DFT results

Compound  Symmetry  System  Method  Remark  Result
ordered Sn0.25Si0.75O2  C2/m  In on the Si site (site 1 of 2), 1 in 9  DFT-PBE  doubtful: the moment doesn't fit the electron count, so bands are partly filled on this k-mesh  total spin moment ms of the cell 0.891 μB; maximum local spin moment 0.188 μB
ScAgGe  P31m  neutral Ag self-interstitial, 27-atom cell  DFT-r2SCAN  -  maximum host-atom displacement 1.270 Å
ZnSnCTe  R3m  -  DFT (LDA)  -  electronic DOS in a window of about ±0.2 eV centered on the Fermi energy 0.305 states/eV per atom; mean Fermi velocity ⟨vF⟩ 5.076 10⁵ m/s
In4GaP2As3  Imm2  (100) surface, 4.2 Å film  DFT-r2SCAN  -  calculated min. direct gap 1.576 eV
ScCu2InO4  P-3m1  -  DFT (LDA)  doubtful  εs 10.9
RbC2N3  Pbcm  neutral Rb vacancy, 24-atom cell  DFT-PBE  -  total spin moment ms of the cell 1 μB; maximum local spin moment 0.099 μB
BaSrPb2O6  Imm2  -  DFT (LDA)  -  mean atomic volume 15.2 Å³ per atom
TaWCo6  P4/mmm  neutral Co vacancy (next to 8 Co and 4 Ta), under -3.6% of biaxial strain in the (001) plane, 32-atom cell, from the pure elements  PET-OMat-S (machine-learned potential)  -  E_form 1.23 eV